Calculated properties

* KTaSe3 (Pm-3m): r²SCAN+rVV10 electronic density of states near the Fermi level (within about 0.2 eV) 0.379 states/eV per atom, Hill-averaged shear modulus G_H 36.99 GPa, Hill-averaged Young's modulus 95.29 GPa, second-order elastic constant C11 148.6 GPa, second-order elastic constant C12 38.22 GPa, second-order elastic constant C44 28.15 GPa
* WZrC (P3m1): DFT (PBEsol) electronic density of states near the Fermi level (within about 0.2 eV) 0.575 states/eV per atom, average band velocity magnitude at E_F 2.113 10⁵ m/s, Hill-averaged shear modulus G_H 67.78 GPa, Hill-averaged Young's modulus 185.2 GPa, second-order elastic constant C11 397.5 GPa, second-order elastic constant C12 157.1 GPa
* CuPd (Pm-3m), on the lattice of BePd: r2SCAN meta-GGA (remark: doubtful) electronic density of states near the Fermi level (within about 0.2 eV) 0.552 states/eV per atom
* Ta2Nb3 (R-3m): DFT (PBEsol) electronic density of states near the Fermi level (within about 0.2 eV) 1.294 states/eV per atom, Hill-averaged shear modulus G_H 52.41 GPa, Hill-averaged Young's modulus 144.2 GPa, second-order elastic constant C11 257.1 GPa, second-order elastic constant C12 158.7 GPa, second-order elastic constant C13 159.6 GPa
* Nb2AlC MAX phase (P63/mmc), -4.5% biaxial strain in the (10-10) plane: DFT (PBEsol) electronic density of states near the Fermi level (within about 0.2 eV) 0.374 states/eV per atom, total energy per atom referenced to zero strain 72.02 meV per atom, direction-averaged in-plane stress σ_ip (positive for tension) -18.63 GPa
* RuAl2 (P4/mmm): DFT (PBE) electronic density of states near the Fermi level (within about 0.2 eV) 0.365 states/eV per atom, average band velocity magnitude at E_F 8.190 10⁵ m/s
* WNbC2 (Pmm2), on the lattice of WVC2: revPBE electronic density of states near the Fermi level (within about 0.2 eV) 0.524 states/eV per atom, average band velocity magnitude at E_F 4.178 10⁵ m/s
* VZrC (R3m), constrained to the ZrTiC lattice: DFT (PBEsol) electronic density of states near the Fermi level (within about 0.2 eV) 0.930 states/eV per atom, average band velocity magnitude at E_F 2.685 10⁵ m/s, orientationally averaged unscreened plasma frequency 3.864 eV, basal-plane Drude plasma energy ħω_p 3.788 eV, ħω_p,c 4.011 eV, orientationally averaged ρλ figure of merit 10.68 10⁻¹⁶ Ω m²